DFT results

When a Ga atom (bonded to 5 O; 2.53 Å from the defect) at an O vacancy (charge +2; the missing O was bonded to 1 In and 2 Ga; nearest metals Ga at 2.5 Å, In at 2.7 Å, In at 3.4 Å, Ga at 3.6 Å and Ga at 3.7 Å) in amorphous In-Ga-O with In:Ga = 1:5 is calculated with HSE06 on r²SCAN geometries (remark: such values missed their lab check; a learned potential made the glass; includes a lasting rearrangement of the glass), the quadrupole coupling C_Q of ⁷¹Ga is 35.4 MHz.
We ran LAK on r²SCAN geometries on a Ga atom (bonded to 5 O; 3.87 Å from the defect) at an O vacancy holding one H (charge -1; as H on metal; the missing O was bonded to 2 Ga and 1 Zn; nearest metals Ga at 1.6 Å, Zn at 1.8 Å, Ga at 3.1 Å, Zn at 3.4 Å and Ga at 3.5 Å) in amorphous Ga-Zn oxide (Ga:Zn = 2:1) (remark: such values missed their lab check; a learned potential made the glass; metals trap two of the electrons) and found that its quadrupole coupling C_Q of ⁷¹Ga is -13.3 MHz.